{"compound": "orthorhombic SrTcO3", "system": "double counting: following, bands: r2scan, kelvin: 600", "method": "r²SCAN+DMFT at 600 K, paramagnetic", "long-lived local magnetic moment (DMFT) [μ_B]": 2.51, "DMFT instantaneous local magnetic moment [μ_B]": 2.76}